Simulation summary

r2SCAN+rVV10 shifted to the HSE06 gap run on BaAcPSe in R3m, rhombohedral finished: refractive index at 589 nm (across c) = 3.00, refractive index at 589 nm (along c) = 3.02
r2SCAN run on BaPd2In9 in P6/mmm finished: interband ε2 (3 eV) = 7.9, interband ε2 (5 eV) = 4.2
r2SCAN+rVV10 run on AlCrTe4 in P2/m, monoclinic finished: states at the Fermi level per eV per atom of its element (Al 3p) = 0.090, states at the Fermi level per eV per atom of its element (Cr 3d) = 0.36, states at the Fermi level per eV per atom of its element (Te 5s) = 0.011, states at the Fermi level per eV per atom of its element (Te 5p) = 0.81
r2SCAN run on BaRh2AsP in I4mm, tetragonal finished: states at the Fermi level per eV per atom of its element (Ba 5d) = 0.69, states at the Fermi level per eV per atom of its element (Rh 4d) = 0.74, states at the Fermi level per eV per atom of its element (As 4s) = 0.041, states at the Fermi level per eV per atom of its element (As 4p) = 0.51, states at the Fermi level per eV per atom of its element (P 3p) = 0.34
r2SCAN run on Mg5Sn6 in Immm, orthorhombic finished: plasma frequency = 8.05 eV, rms Fermi velocity = 12.4 ×10⁵ m/s, resistivity times mean free path = 9.86 ×10⁻¹⁶ Ω m², lowest plasma frequency = 7.46 eV, highest plasma frequency = 8.35 eV, resistivity times mean free path along best axis = 9.21 ×10⁻¹⁶ Ω m²
r2SCAN shifted to the HSE06 gap run on LaPmO2Cl2 in P4mm, tetragonal (remark: 4f levels left out) finished: onset of direct absorption at 1 per μm = 6.72 eV, calculated onset above band gap = 0.87 eV, onset of direct absorption at 10 per μm = 6.83 eV, direct absorption at 589 nm = 0.00 per μm, efficiency of an ideal solar cell 0.5 μm thick by direct absorption = 0.0 %
r2SCAN run on Sr2Zn3As2O2 in I4/mmm, tetragonal finished: hole mass (in the ab plane) = 0.32 m_e, hole mass (along c) = 8.6 m_e
r2SCAN run on CaPt4In6 in P-6m2, hexagonal finished: field gradient Vzz (Ca) = -1.17 ×10²¹ V/m², field gradient's asymmetry (Ca) = 0.00, quadrupole coupling size (Ca) = 1.15 MHz, highest NQR line (Ca) = 0.246 MHz
r2SCAN run on BiCu3S4 in Pmn2_1, orthorhombic finished: states at the Fermi level per eV per atom of its element (Bi 6s) = 0.26, states at the Fermi level per eV per atom of its element (Bi 6p) = 0.10, states at the Fermi level per eV per atom of its element (Cu 3d) = 0.67, states at the Fermi level per eV per atom of its element (S 3p) = 0.91
r2SCAN+SOC run on (C8H14N2)Br2 in P-1 finished: valence spin splitting = 0.00 meV, valence spin splitting coefficient α = 0.00 eV Å, conduction spin splitting = 0.00 meV, conduction spin splitting coefficient α = 0.00 eV Å
r2SCAN+U run on Sr4MnRuO8 in P4/mmm, tetragonal finished: largest spin moment within a sphere = 2.83 μB
r2SCAN+rVV10 run on La8SiBi3Te4 in R-3m, rhombohedral finished: formation energy = -1.5 eV per atom
r2SCAN run on BaAu11Ge in C2/m, monoclinic finished: nearest neighbours (Au–Ge) = 2.55 Å, nearest neighbours (Au–Au) = 2.78 Å, nearest neighbours (Ba–Au) = 3.45 Å
r2SCAN+rVV10 run on Sr3Al2Sb4 in C2/c, monoclinic finished: elastic constant (C11) = 77.9 GPa, elastic constant (C12) = 20.3 GPa, elastic constant (C13) = 26.1 GPa, elastic constant (C22) = 93.2 GPa, elastic constant (C23) = 19.5 GPa, elastic constant (C33) = 60.9 GPa
r2SCAN+rVV10 shifted to the HSE06 gap run on C10H13Cl3S2Se in P-1, triclinic finished: refractive index at 589 nm (at 31° from b) = 1.80, refractive index at 589 nm (at 25° from c) = 1.94, refractive index at 589 nm (at 41° from a) = 2.06
r2SCAN+U run on Ba2Mn2PO3F7 in P2_1/c, monoclinic finished: formation energy = -3.3 eV per atom